{"compound": "aqueous cleavage of the Ge-O bond of Ge(OH)3-OSiH3 (a cluster model of SiGe's oxide) by HF2⁻ with NH4⁺", "system": "1 M pre-complexed etchant, +3 explicit H2O, associative route", "method": "PBE0-D3(BJ)/SMD//B3LYP-D4", "remark": "this method missed its lab check; the vibrations don't confirm a saddle", "free energy of the third transition state (Ge-O bond breaking) with respect to the isolated reactants at 25 °C [kJ/mol]": 30.1}
{"compound": "the aqueous cleavage of the Si-N bond of Si(NHSiH3)2(OH)-NHSiH3 (a cluster model of silicon nitride) by OH⁻ with N(CH3)4⁺", "system": "3 further explicit waters, etchant at 1 mol/L, its parts already together, associative path", "method": "LC-ωPBE-D3(BJ)/SMD//B3LYP-D4", "remark": "this method missed its lab check; in ωB97M-V/SMD it lies below a neighboring minimum, so is no barrier from that side", "free energy of the third transition state (Si-N bond breaking) with respect to the isolated reactants at 25 °C [kJ/mol]": 44.8}